Computed values

Q: What does PBEsol give for YNbS4 (I4_1/a)?
A: The formation energy is -1.28 eV atom⁻¹.